Simulation summary

r2SCAN predicts that monoclinic BaSrRhO3 (C2/m, monoclinic) has a spin polarization of the current of -100 %.
r²SCAN+rVV10 predicts that Ba4AgZn (P4/mmm) has a net magnetization of 0.031 T and a P(E_F) of -1 %.
r2SCAN predicts that Hf2Al3Si2 (C2/m) has a mean Bader atomic volume of hafnium of 15.1 Å³, a mean Bader atomic volume of aluminum of 12.8 Å³ and a mean Bader atomic volume of silicon of 22.8 Å³.
r²SCAN+U gives tetragonal NiScTeO6 (P4_2nm, tetragonal) an effective mass of conduction electrons within the a–b plane of 24 m₀ and an effective mass of electrons along the crystallographic c axis of 36 m₀.
r²SCAN+rVV10 gives triclinic C36H28N2NiO2 (P-1, triclinic) a per-atom electron population of the occupied C(2p) states of 2.8, an occupied C 2p band centre relative to the VBM of -5.57 eV, a per-atom electron population of the occupied O(2p) states of 4.7 and an occupied O 2p band centre relative to the VBM of -5.01 eV.
r2SCAN gives Mg3NiAl3Si2 (P-62m) an E_form of -0.2 eV atom⁻¹.
r2SCAN gives tetragonal Pd3CuAl2 (P4/mmm, tetragonal) a per-atom electron population of the occupied Pd(4d) states of 9.4, an occupied Pd 4d band centre relative to E_F of -3.85 eV, a per-atom electron population of the occupied Cu(3d) states of 9.8, an occupied Cu 3d band centre relative to E_F of -2.45 eV, a per-atom electron population of the occupied Al(3p) states of 2.2 and an occupied Al 3p band centre relative to E_F of -4.31 eV.
r2SCAN predicts that Cr3Si-type V3Ge has an unscreened Drude plasma energy of 3.52 eV, a lowest volume plasmon energy E_p of 21.21 eV, a solar absorptance α_s (opaque) of 38 %, a visible light transmittance of a 10 nm film of 15 % and an average interband ε₂ between 800 and 2500 nm of 44.
r²SCAN+U predicts that triclinic FeV5O12 (P1, triclinic) has a ratio of bulk modulus to shear modulus of 2.06, a longitudinal sound velocity of 5.73 km s⁻¹, a v_t of 3.11 km s⁻¹, an average elastic wave velocity v_m of 3.47 km s⁻¹, a Θ_D of 433 K and a minimum phonon thermal conductivity of 1.2 W/m-K.
r²SCAN+U+rVV10 predicts that trigonal Cs3KMn2Cl8 (P-3m1, trigonal) has an avg. Bader charge (Cs) of 0.89 e, an avg. Bader charge (K) of 0.84 e, an avg. Bader charge (Mn) of 1.40 e and an avg. Bader charge (Cl) of -0.79 e.
r²SCAN+rVV10 shifted to the HSE06 gap gives C5H3BrO2 (P21/c) a refractive index at 589 nm nearly parallel to a* of 1.65, a RI at 589 nm (along b) of 1.93 and a n(589 nm) at 3° from c of 2.02.
r²SCAN+rVV10 gives RbLiPb2Cl6 (R3) an effective mass of conduction electrons within the a–b plane of 1.1 m₀ and an effective mass of electrons along the crystallographic c axis of 0.90 m₀.